Calculated properties

Formula	Case	Functional	Remark	Effective phonon energy (charge +3, along the +3/+2 configuration coordinate) [meV]	Relaxation energy (charge +2, from the geometry of charge +3) [eV]	Huang Rhys factor (charge +2, from the geometry of charge +3)	Effective phonon energy (charge +2, along the +3/+2 configuration coordinate) [meV]	Emission width at 0 K (electron capture at charge +3) [eV]
α-aluminium oxide	Y–vacancy defect pair (YAl–VO), spin state with total moment 1 μB for defect charge +3 and 0 μB for defect charge +2	r2SCAN	one charge would lose its carrier to a band; such values missed their lab check	49	1.29	18	63	0.78